At the r²SCAN level, rubidium sodium zinc selenide (RbNaZn2Se3) in P212121, orthorhombic (without spin polarization) shows a density of 4.29 g/cm3 and an energy of cohesion of 2.82 eV atom⁻¹.
According to r2SCAN+U, manganese scandium titanium oxide (MnScTiO5) in P-1, triclinic has a density of 4.32 g/cm3 and a ΔE vs. competing phases of 15 meV/atom.
At the r²SCAN level, Li3Sc4Cu4BeGa3 in R3m, rhombohedral shows a density of 4.94 g/cm3, an energy of cohesion of 3.58 eV atom⁻¹ and a Fermi-level density of states of 0.513 per eV per atom.
According to r²SCAN, Mg3Rh2H12 in P-3 has a density of 3.39 g/cm3, a ΔE vs. competing phases of 41 meV/atom and an energy of cohesion of 2.88 eV atom⁻¹.
According to r2SCAN+U, copper molybdenum fluoride (CuMoF5) in P-1, triclinic has a density of 4.35 g/cm3 and a ΔE vs. competing phases of 32 meV/atom.
At the r2SCAN+U level, BaMoO3 in P4/mmm shows a density of 6.89 g/cm3, a ΔE vs. competing phases of 20 meV/atom and a Fermi-level density of states of 0.14 per eV per atom. As measured, BaMoO3 (perovskite type, Pm-3m) has a density of 7.079 g/cm³ (X-ray cell volume).
According to r2SCAN+U+rVV10, chromium molybdenum fluoride (CrMoF7) in P21, monoclinic has a density of 3.94 g/cm3 and a ΔE vs. competing phases of 11 meV/atom.
According to r2SCAN+rVV10, intermetallic Y2NiBi4 in P-4m2, tetragonal has a density of 9.54 g/cm3, an energy of cohesion of 4.02 eV atom⁻¹ and a Fermi-level density of states of 0.428 per eV per atom.
At the r²SCAN level, iridium palladium germanide (Ir2PdGe) in I4/mcm, tetragonal shows a density of 16.16 g/cm3, a ΔE vs. competing phases of 116 meV/atom, an energy of cohesion of 5.72 eV atom⁻¹ and a Fermi-level density of states of 0.61 per eV per atom.
According to r²SCAN, Th2BeSi in Pmmm has a density of 9.08 g/cm3, a ΔE vs. competing phases of 67 meV/atom, an energy of cohesion of 5.54 eV atom⁻¹ and a Fermi-level density of states of 0.66 per eV per atom.
According to r2SCAN+U, VOF in Fdd2 has a density of 4.72 g/cm3 and a ΔE vs. competing phases of 19 meV/atom. When VOF (rutile, P42/mnm) is measured, the density is 4.41 g/cm³ (X-ray density, X-ray cell).
At the r2SCAN+rVV10 level, LaAsS in Pnma, orthorhombic shows a density of 5.68 g/cm3, a ΔE vs. competing phases of -103 meV/atom and an energy of cohesion of 5.39 eV atom⁻¹.
According to r²SCAN, zirconium carbide (Zr3C) in P3m1, trigonal has a density of 6.24 g/cm3, a ΔE vs. competing phases of 17 meV/atom and a Fermi-level density of states of 0.43 per eV per atom.
At the r2SCAN+U level, indium molybdenum oxide (In2MoO5) in C2/c, monoclinic shows a density of 6.94 g/cm3 and a ΔE vs. competing phases of 78 meV/atom.
At the r²SCAN level, intermetallic CeNiAl4 in Cmcm, orthorhombic shows a density of 4.80 g/cm3, a ΔE vs. competing phases of 1 meV/atom, an energy of cohesion of 4.39 eV atom⁻¹ and a Fermi-level density of states of 0.53 per eV per atom.
According to r²SCAN, iron gallium germanide (Fe2Ga2Ge3) in I4/mmm, tetragonal has a density of 7.39 g/cm3, a ΔE vs. competing phases of 330 meV/atom, an energy of cohesion of 3.54 eV atom⁻¹ and a Fermi-level density of states of 0.20 per eV per atom.
According to r2SCAN+U+rVV10, CuFeGaRhO5 in P3m1, trigonal has a density of 6.23 g/cm3 and a ΔE vs. competing phases of 51 meV/atom.
At the r2SCAN+rVV10 level, Au2WSiTe5 in P-1, triclinic shows a density of 8.20 g/cm3, a ΔE vs. competing phases of 139 meV/atom, an energy of cohesion of 3.69 eV atom⁻¹ and a Fermi-level density of states of 0.24 per eV per atom.
According to r²SCAN, chromium rhodium phosphide (CrRhP) in P-62m, hexagonal has a density of 7.63 g/cm3, a ΔE vs. competing phases of 20 meV/atom, an energy of cohesion of 4.77 eV atom⁻¹ and a Fermi-level density of states of 0.37 per eV per atom.
At the r2SCAN+rVV10 level, niobium vanadium sulfide (Nb2VS4) in Pmmn, orthorhombic shows a density of 5.07 g/cm3, a ΔE vs. competing phases of 26 meV/atom, an energy of cohesion of 5.77 eV atom⁻¹ and a Fermi-level density of states of 0.27 per eV per atom.
According to r2SCAN+rVV10, Hf2S5 in Pbcn has a density of 7.02 g/cm3, a ΔE vs. competing phases of 218 meV/atom and an energy of cohesion of 5.46 eV atom⁻¹.
According to r²SCAN, molybdenum manganese carbide (MoMn3C) in P-4m2, tetragonal has a density of 7.62 g/cm3, an energy of cohesion of 4.42 eV atom⁻¹ and a Fermi-level density of states of 0.442 per eV per atom.
According to r2SCAN+rVV10, intermetallic MnNi2Bi in Pmna, orthorhombic has a density of 8.91 g/cm3, a ΔE vs. competing phases of 59 meV/atom, an energy of cohesion of 4.07 eV atom⁻¹ and a Fermi-level density of states of 0.39 per eV per atom.
According to r²SCAN, CaSeO4 in P-43m, cubic has a density of 3.42 g/cm3, a ΔE vs. competing phases of 162 meV/atom and an energy of cohesion of 4.32 eV atom⁻¹. As measured, CaSeO4 (tetragonal, I41/a) has a density of 3.93 g/cm³.